Computed values

| Compound | System | Functional | Remark | Result |
|---|---|---|---|---|
| reaction Ni(cyclo[CCHCHCHCH])(Cp)* → Ni(Cp)* + cyclo[CCHCHCHCH]* on Ni/Si-terminated NiSi(010) (axes b < a < c) | - | r2SCAN+rVV10//rev-vdW-DF2 | this method puts whole depositions too far uphill; an adsorbate's ring lies on the surface, and has nearly left its metal | reaction energy with each species adsorbed separately -0.67 eV |
| reaction Al(CH3)3* → Al(CH3)2* + CH3* on the Al/Co termination of CoAl(110) precovered by Cl at 6.6 per nm² | in-plane cell area 0.91 nm² | rev-vdW-DF2 | this method puts whole depositions too far uphill | reaction energy with each species adsorbed separately -0.62 eV |
| the reaction SiH3CH3* → CH3* + SiH3* on Si-terminated IrSi(011) (axes b < a < c) precovered with 7.6 Si per nm² | 1.57 nm² cell | optB88-vdW//rev-vdW-DF2 | not checked against measurements | reaction energy with each species adsorbed separately -0.85 eV |
| amorphous Si2N2O with 1.7 NH2, 3.4 OH and 3.4 NH per nm² | etch step (*NH)2(*O)Si(OH) + HF(g) + NH3(g) → (*NH)(*O)SiF(OH) + *NH2 + NH3(g) (HF breaking the Si-N back bond, with NH3 as the proton's relay), at the Si that starts bonded to O at 1.62, O at 1.66, N at 1.70 and N at 1.73 Å, whose 1.73 Å bond breaks, 1.18 nm² cell | r2SCAN+rVV10 | not checked against measurements; its edge-sharing tetrahedra may be unusually reactive; one patch of a glass that a learned potential made; one site of one small amorphous model; the surface is metastable, as it has a lower form | net energy change from isolated reactants to isolated products -1.29 eV; reaction energy before product desorption (relative to isolated reactants) -1.49 eV; desorption energy of the gas-phase product 0.20 eV |
| dissociation of SiH3CH3* into CH3* and SiH3* on the Si-terminated Mo3Si(110) slab precovered by CO at 3.0 per nm² | in-plane cell area 1.35 nm² | r2SCAN+rVV10//rev-vdW-DF2 | not checked against measurements | reaction energy with each species adsorbed separately 0.05 eV |
| a-SiO2 surface with an areal OH density of 4.1 × 10¹⁴ cm⁻² | reaction O-H* + O-Ti(OEt)3* → (O)2Ti(OEt)2* + EtOH (later ligand exchange; following O-H* + Ti(OEt)4 → O-Ti(OEt)3* + EtOH; the grafted Ti is bonded to one O of the surface), in-plane supercell area of 1.45 nm² | rev-vdW-DF2//r2SCAN+rVV10 | not checked against measurements; one patch of a glass that a learned potential made | energy of reaction to the separated products at the best site found 0.89 eV |
| dissociation step *CH3OH → *CH3 + *OH on O/Ir(111) with 9.7 O atoms per nm² already on the surface | in-plane cell area 1.03 nm² | rev-vdW-DF2 | not checked against measurements; the layer rearranges into a higher form than its reference, and a lower one may exist; the search may have missed a lower arrangement of the layer | reaction energy with each species adsorbed separately 0.69 eV |
| amorphous SiOₓ with x = 1.75 (modelled as Si40O70) | reaction Si-Si + NH3 → Si-NH2 + H-Si of one molecule with one Si-Si bond, at one 2.37 Å bond picked for a low transition state, with the attacked Si bonded to 2 O and 2 Si, and the leaving Si to 3 O and 1 Si at angles of 103°, 112° and 117° to the bond | r2SCAN on r2SCAN+rVV10 geometries | the same calculation in r2SCAN+rVV10 missed its lab check on reaction energies; the glass is a bond-switching model; other bonds change too | E(product) − E(empty glass) − E(free molecule) -0.03 eV |
| bond scission in SiBr2I* yielding SiBr2* + I* on Si-terminated HfSi(210) (axes chosen so that b < c < a) | - | optB88-vdW//rev-vdW-DF2 | not checked against measurements | reaction energy with each species adsorbed separately -0.33 eV |
| surface reaction CHNH* → CH* + NH* on θ-phase CuAl2(101) (Al/Cu termination) | - | optB88-vdW//rev-vdW-DF2 | not checked against measurements | reaction energy with each species adsorbed separately -0.53 eV |
| the reaction AlF* → Al* + F* on Al-terminated NiAl(100) | - | optB88-vdW//rev-vdW-DF2 | this method puts whole depositions too far uphill | reaction energy with each species adsorbed separately -0.29 eV |
| (110) surface of MgF2 | ligand transfer F* + AlCl(CH3)2 → Cl* + AlF(CH3)2, which hands Cl to a top Mg atom (originally bonded to 5 F), surface area of 1.58 nm² per cell | HSE06-D3(BJ)//r2SCAN+rVV10 | not checked against measurements; the ligand ends on another atom | energy of reaction between the separated reactants and the separated products 0.08 eV |
| Al(C2H5)2Cl* → Al(C2H5)2* + Cl* on Al/Cu-terminated η2-CuAl(001) (axes b < c < a) | - | optB88-vdW//rev-vdW-DF2 | this method puts whole depositions too far uphill | reaction energy with each species adsorbed separately 0.15 eV |
| Ge(110) surface with each topmost Ge atom bonded to one H atom | etch step (*Ge)(*GeH)2Ge• + BCl3(g) → (*Ge)(*GeH)2GeCl + BCl2(g) (the dangling bond taking Cl from BCl3), simulation cell of 1.36 nm² | HSE06-D3(BJ)//r2SCAN+rVV10 | not checked against measurements; the product is barely a minimum | reaction energy before product desorption (relative to isolated reactants) 0.92 eV; desorption energy of the gas-phase product 0.33 eV |
| β-Si3N4(0001) with a NH2 coverage of 6.0 nm⁻² and a NH coverage of 6.0 nm⁻² | etch step (*N)SiF3 + HF(g) → *NH + SiF4(g) (HF breaking the last Si-N back bond; once the site has reacted with 2 HF; the site also has a dative bond), surface area of 1.50 nm² per cell | r2SCAN+rVV10 | not checked against measurements; other bonds change too; the by-product is still bonded; the reference surface relaxed to a lower form | ΔE from separated reactants to adsorbed products, prior to desorption -1.43 eV; E_des of the gaseous product 0.83 eV |
| CCHCH2CHCCHCHCO(ads) → CHCHCCHCH2CHC(ads) + CO(ads) on Pt(111) | - | rev-vdW-DF2 | not checked against measurements | reaction energy with each species adsorbed separately -0.61 eV |
| H loss from SiH3CH3* to give SiH2CH3* and H* on the Si-terminated (112) facet of tetragonal-phase WSi2 already carrying 8.0 Cl adatoms per nm² | in-plane cell area 1.24 nm² | r2SCAN+rVV10//rev-vdW-DF2 | not checked against measurements; the surface itself rearranges; the layer rearranges into a lower form than its reference; the layer rearranges into a higher form than its reference, and a lower one may exist; the layer has a lower arrangement that the search missed; may include a further rebuilding of the surface | reaction energy with each species adsorbed separately 0.04 eV |
| the reaction CH3CH* → CH2CH* + H* on Al/Ru-terminated RuAl(110) | - | rev-vdW-DF2 | not checked against measurements | reaction energy with each species adsorbed separately -0.35 eV |
| AlN(10-10), with one NH2 on each top Al and one H on each top N | reaction N-AlH2(NMe3)* + NH3 → N-AlH(NH2)(NMe3)* + H2 (co-reactant's ligand exchange; following N-H* + AlH3(NMe3) → N-AlH2(NMe3)* + H2; the grafted Al is bonded to one N and two NH2 of the surface), 0.93 nm² cell | rev-vdW-DF2//r2SCAN+rVV10 | not checked against measurements; other bonds change too | net energy change from isolated reactants to isolated products -0.66 eV; gaseous product desorption energy 0.08 eV |
| H2* + I* → HI* + H* over Mo(321) at an I precoverage of 6.3 per nm² | in-plane cell area 1.11 nm² | r2SCAN+rVV10//rev-vdW-DF2 | not checked against measurements; an adsorbed state may be short-lived | reaction energy with each species adsorbed separately 0.64 eV |
| the reaction MoO2Br2* + SiI3* → MoO2Br* + SiBrI3* on Mo/Si-terminated tetragonal MoSi2(110) | - | optB88-vdW//rev-vdW-DF2 | this method puts whole depositions too far uphill | reaction energy with each species adsorbed separately 0.69 eV |
| ScF3(100) surface at a six-coordinate site | ligand transfer F* + SiCl2(CH3)2 → Cl* + SiFCl(CH3)2, which hands Cl to a top Sc atom (originally bonded to 6 F), surface area of 1.62 nm² per cell | HSE06-D3(BJ)//r2SCAN+rVV10 | not checked against measurements; other bonds change too | energy of reaction between the separated reactants and the separated products -0.28 eV; ΔE from separated reactants to adsorbed products, prior to desorption -1.27 eV; E_des of the gaseous product 1.00 eV |
| GeSe in non-crystalline form | reaction Ge-Ge + HCl → Ge-Cl + H-Ge of one molecule with one Ge-Ge bond, selected typical bond: 2.47 Å, target Ge coordination: 2 Se and 2 Ge, leaving Ge coordination: 2 Se and 2 Ge, angles to the bond at the leaving atom: 91°, 102°, 151° | rev-vdW-DF2 on r2SCAN+rVV10 geometries | the same calculation in r2SCAN+rVV10 missed its lab check on reaction energies; a learned potential made the glass | E(product) − E(empty glass) − E(free molecule) 1.29 eV |
| reaction Hf(N(CH3)2)(NH3)(Cp)* → Hf(N(CH3)2)(Cp)* + NH3* on Hf/N-terminated HfN(100) | - | optB88-vdW//rev-vdW-DF2 | this method puts whole depositions too far uphill | reaction energy with each species adsorbed separately -0.93 eV |